Computed values

Compound	Space group	Functional	CIELAB lightness	CIELAB a* (+ red, − green)	CIELAB b* (+ yellow, − blue)	C* value in CIELAB color space
Mg2VNi9	P4/mmm	DFT (r2SCAN)	87	0.00	2	2